Calculated properties

crystal  symmetry  theory  remark  result
Na2ClBr  R-3m  DFT (LDA)  -  G_H 15.86 GPa; VRH-averaged elastic modulus E 40.22 GPa; C11 48.94 GPa; C12 16.84 GPa; C13 21.21 GPa
IrRu7Ge2Si6  Pm  PET-OMat-S (machine-learned potential)  -  G_H 99.33 GPa; VRH-averaged elastic modulus E 257.0 GPa
In4 S1 Se1 Te2  P3m1  PBE+D3(BJ)  -  G_H 14.00 GPa; VRH-averaged elastic modulus E 35.97 GPa; C11 57.75 GPa; C12 19.72 GPa; C13 17.16 GPa; C33 35.25 GPa
Na2 Nb1 O6 Ta1  R-3  SevenNet-l3i5 (machine-learned potential)  doubtful: the cell is unstable against strain in DFT  G_H 54.36 GPa; VRH-averaged elastic modulus E 143.0 GPa; C11 235.6 GPa; C12 69.10 GPa; C13 82.54 GPa; C33 222.9 GPa